* Co2NiB [Pnma]: r2SCAN energy of formation -0.14 eV per atom
* Fe2Ru3RhSn2 [P-4m2]: r2SCAN largest atomic moment 3.39 μB, magnetisation 0.90 T, size of the spin polarisation at Fermi level 52 %, lead of parallel spins over the best other order 206 meV per magnetic atom
* CuPdO2 [P2/m], start: r²SCAN+U: spin-polarised G₀W₀@r²SCAN+U margin from the conduction edge up to the lowest empty d level by G0W0 from r2SCAN+U 0.00 eV
* CaAl2SiC3 [Pnma]: r2SCAN shear modulus 116 GPa, Young's modulus 275 GPa
* Cr3BS6 [R-3]: r²SCAN+rVV10 density 3.54 g/cm³, cohesive energy 4.49 eV/atom
* V7CrGa4N4 [P-3m1]: PBEsol+DMFT at 600 K, paramagnetic mass enhancement by DMFT 1.69, electronic heat capacity coefficient γ by DMFT, per formula unit 57.4 mJ/(mol K²), instantaneous local moment by DMFT 2.52 μB, lasting local moment by DMFT 1.56 μB, paramagnet's gap by DMFT 0.0 eV
* InNbO3 [P2_1/c]: r2SCAN calculated least direct gap 0.97 eV
* PdTe4 [P-3m1], no spin: r²SCAN+rVV10 density 7.40 g/cm³, cohesive energy 3.06 eV/atom, states at Fermi level 0.313 per eV per atom
* ordered Sc0.5Al0.5NbN2 [P-3m1]: r2SCAN volume 10.1 Å³ per atom
* V3FeCo4 [Im-3m]: r²SCAN+rVV10 density 7.81 g/cm³, energy above competing phases 67 meV/atom, cohesive energy 5.07 eV/atom, states at Fermi level 0.75 per eV per atom
* Li3NbO4 [I-43m]: r2SCAN shear modulus 65 GPa, Young's modulus 161 GPa
* Co4NiRh(11-20) [P-6]: r2SCAN surface energy 2.29 J/m²
* YGa3O6 [I41/acd]: r2SCAN energy of formation -2.48 eV per atom
* NbMnCo [Cmcm]: r2SCAN density 8.34 g/cm³, cohesive energy 4.88 eV/atom, states at Fermi level 0.87 per eV per atom
* MgBe10C4N2 [R-3m]: r2SCAN net moment 0.00 μB per atom
* Na2CuCoF6 [P2_1/c]: HSE06 largest atomic moment 2.65 μB, magnetisation 0.00 T, lead of parallel spins over the best other order -21 meV per magnetic atom
* Ni2CoS6 [P-3]: r2SCAN volume 14.9 Å³ per atom
* NbNi2As3 [P63/mmc]: r²SCAN+rVV10 energy of formation -0.38 eV per atom
* ordered K0.5Na0.5AgNO3F(100) [Imm2]: r2SCAN surface energy 0.20 J/m²
* ordered Ga0.2Al0.8N [Pmmm]: r2SCAN volume 10.8 Å³ per atom
* SrCu2S2 [I41/amd], (100) surface: r2SCAN (remark: may be polar) surface energy 0.61 J/m²
* Mg3IrO6 [P2_1/c]: r2SCAN calculated band gap 0.39 eV
* C40 VSi2(10-11) [P6_222]: r2SCAN surface energy 2.14 J/m²
* NiGa3O3 [P-3m1]: r2SCAN density 5.78 g/cm³, energy above competing phases 354 meV/atom, cohesive energy 4.35 eV/atom, states at Fermi level 0.21 per eV per atom